First-principles data

* Σ = 3 (112)/[1-10] symmetric tilt boundary in CsCl-structured NiAl, elongated normal to the grain boundary at 0 K with transverse dimensions constrained, 44-site bicrystal of least width 4.0 Å, boundaries separated by 13 Å, 450 eV plane-wave cutoff, strain based on the clean bicrystal's length, positive values tensile: PBEsol normal stress under 0% tensile strain -0.3 GPa, normal stress under 3% tensile strain 7.3 GPa, normal stress under 6% tensile strain 13.4 GPa, normal stress under 9% tensile strain 18.3 GPa, normal stress under 12% tensile strain 21.8 GPa, normal stress under 13.5% tensile strain 23.0 GPa
* AlN, Zn-Li pair (Zn_{Al}–Li_{Al}), lowest-energy configuration for each charge state: DD-r2SCAN (remark: the spin is unsure; not checked against measurements) relaxation volume in charge state 0 8.3 Å³, slope of the defect formation energy versus biaxial strain in the (001) plane (tensile positive) for charge state 0 -208 meV/%, dE_f/dε for uniaxial stress ∥ [100] (ε > 0 in tension, q = 0, min. over orientations) -74 meV/%, highest slope of formation energy vs. tensile strain among defect orientations, uniaxial stress along [100], charge 0 -73 meV/%
* wurtzite ZnO [P63mc], Cu on Zn's site next to S on O's site, charge +2, spin 1/2, about C1 symmetry, nucleus: Cu with 2 O at 1.82 Å, 1 S at 2.18 Å and 2 Zn at 2.59 to 2.72 Å, part of the defect and with the most spin: HSE06 (remark: not checked against measurements) CQ(⁶³Cu) -36.2 MHz, asymmetry parameter η 0.13
* SiH2Cl2 adsorbed on Co/Si-terminated CoSi(100) precovered with 4.3 PF3 per nm², 1.17 nm² cell: rev-vdW-DF2 (remark: this method missed its lab check on clean surfaces) ΔE_ads (negative for stable adsorption) -0.89 eV
* MgSe2Zn [No. 115], Cr incorporated on the Mg sublattice, chemically ordered alloy: HSE06 (remark: this method missed its lab check) highest stable charge state 1 e, lowest value of q among the stable charge states -1 e
* gas-phase ion-pair formation e⁻ + Nb(O)H(OiPr)2 → NbH(OiPr)2⁺ + O⁻ + e⁻: B2GP-PLYP-D3(BJ)//ωB97X-D3(BJ) (remark: not checked against measurements) 0 K thermochemical threshold energy 12.68 eV
* amorphous SiO2 with 4.1 F per nm², etch step (*O)3SiF + COF2(g) → (*O)2SiF2 + *OCOF (COF2 breaking the Si-O back bond), at the Si that starts bonded to F at 1.56, O at 1.61, O at 1.62 and O at 1.64 Å, whose 1.64 Å bond breaks, 1.45 nm² cell: RPBE//r2SCAN+rVV10 (remark: not checked against measurements; one patch of a glass that a learned potential made; one site of one small amorphous model; the surface is metastable, as it has a lower form) adsorption energy of the pre-reaction complex (negative if exothermic) 0.42 eV, reaction energy from separated reactants to product -1.19 eV
* gas-phase reaction WCl5 + Si(OH)(NH2)3 → W(OSi(NH2)3)Cl4 + HCl, second reactant: a molecular model of a silanol on nitride; surface modeled: silicon nitride: PW6B95-D3(BJ)//ωB97X-D3(BJ) (remark: not checked against measurements; the new group bends back onto the metal, which a surface may not allow; strong spin-orbit coupling is left out) enthalpy of reaction at 298 K -103.7 kJ/mol